First-principles data

## TiTaC2(10-10) in R-3m, film thickness 5.4 Å
DFT (PBEsol) results
γ_surf: 4.2 J m⁻²

## BaSr2CdGe4Si in Cm
DFT (PBEsol) results
avg. distance from Sr to its 6 NNs: 3.283 angstrom
avg. distance from Ba to its 6 NNs: 3.347 angstrom

## lanthanum nickel carbide, (010) surface slab, ≈9-Å-thick layer, indices in the ordered crystal's lattice basis
DFT (PBE) results
N(E) within ~0.2 eV of E_F: 0.478 states/eV per atom

## wurtzite aluminum phosphide(11-20) in P63mc, film thickness 5.8 Å
WC results
electron affinity (EA): 4.5 eV